Computed values

r2SCAN + SOC gives Sc2MnSn2 (space group C2/m) a Mn orbital magnetic moment (spin quantization axis along [1 0 1̄]) of 0.019 μ_B and an orbital magnetic moment of manganese with spins along the b axis of 0.012 μ_B. r2SCAN predicts that Zr₂Mn₃Ga (space group #166) (remark: With all its spins parallel, the crystal lies 55 meV per spin above this order in r2SCAN, which is far more than in the model. So its spins don't follow the model, and none of these values can be relied on) has a Weiss temperature θW of 1930 K. r2SCAN gives the 193Ir Mössbauer spectrum of Fe₂IrB (space group #63) a quadrupole splitting ΔEQ of Ir of -0.55 mm/s, an electric field gradient Vzz at Ir of -3.31 ×10²¹ V/m² and an asymmetry parameter of the electric field gradient at Ir of 0.65. r2SCAN+U+rVV10 gives Co3TeO8 (space group C2/m) a nearest-neighbour Co–O distance of 1.84 angstrom and a nearest-neighbour Te–O distance of 1.93 angstrom. r2SCAN gives the 197Au Mössbauer spectrum of AuGe₂SiP₄ (space group #42) a quadrupole splitting ΔEQ of Au of -0.90 mm/s, an electric field gradient Vzz at Au of -7.98 ×10²¹ V/m² and an asymmetry parameter of the electric field gradient at Au of 0.63. r2SCAN gives Ca2IrPdAl4 (space group Amm2) an electric field gradient Vzz at Ir of 19.8 ×10²¹ V/m², an asymmetry parameter of the electric field gradient at Ir of 0.10, an absolute value of eQV_zz/h at the iridium nucleus of 391 MHz and an Ir NQR frequency ν_NQR (highest line) of 196 MHz. r2SCAN predicts that La3RuAu (space group Pnma) has an absolute value of eQV_zz/h at the gold nucleus of 297 MHz and an Au NQR frequency ν_NQR (highest line) of 156 MHz. r2SCAN predicts that IrCu2Zn6 (space group P-3m1) has an electric field gradient Vzz at Ir of -9.98 ×10²¹ V/m², an asymmetry parameter of the electric field gradient at Ir of 0.00, an absolute value of eQV_zz/h at the iridium nucleus of 197 MHz and an Ir NQR frequency ν_NQR (highest line) of 98.5 MHz.